[the study of a defect (r2SCAN+rVV10, against HSE06's band edges)] Na3SiTe3 (space group P21/c), interstitial H (H_i): formation energy of the defect with the Fermi level at mid-gap, under growth conditions that favour it = 1.84 eV, ΔE_form(H_i, q = +1) at the VBM = 0.52 eV
[the study of a defect (r2SCAN, against HSE06's band edges)] CuMgPS4 (space group I-4), Ni on Cu's site: formation energy of the defect with the Fermi level at mid-gap, under growth conditions that favour it = 1.10 eV
[the study of a defect (r2SCAN+rVV10, against HSE06's band edges)] Cu3PS4 (space group I-42m), interstitial H (H_i): formation energy of the defect with the Fermi level at mid-gap, under growth conditions that favour it = 1.88 eV, ΔE_form(H_i, q = +1) at the VBM = 1.02 eV
[the study of a defect (r2SCAN+rVV10, against HSE06's band edges, with one trapped carrier's self-interaction removed)] TlSbO2 (space group C2/c), Sn substituting for Sb (SnSb): formation energy of the defect with the Fermi level at mid-gap, under growth conditions that favour it = 1.29 eV
[the study of a defect (r2SCAN, against HSE06's band edges, with one trapped carrier's self-interaction removed)] CsNaLiAlO3 (space group Cc), Na vacancy (VNa): formation energy of the defect with the Fermi level at mid-gap, under growth conditions that favour it = -0.05 eV
[the study of a defect (r2SCAN+rVV10, against HSE06's band edges, with one trapped carrier's self-interaction removed)] PbTiO3 (space group R-3), N substituting for O (NO): formation energy of the defect with the Fermi level at mid-gap, under growth conditions that favour it = 2.43 eV
[the study of a defect (r2SCAN, against HSE06's band edges)] Cu2ZnSnO4 (space group P2/c), interstitial H (H_i): formation energy of the defect with the Fermi level at mid-gap, under growth conditions that favour it = 1.25 eV
[the study of a defect (r2SCAN, against HSE06's band edges)] Mg3WO6 (space group R-3), interstitial Cl (Cl_i): formation energy of the defect with the Fermi level at mid-gap, under growth conditions that favour it = 5.43 eV, mid-gap formation enthalpy ΔHf of the Cl interstitial (Δμ_Cl = 0 relative to the element) = 4.23 eV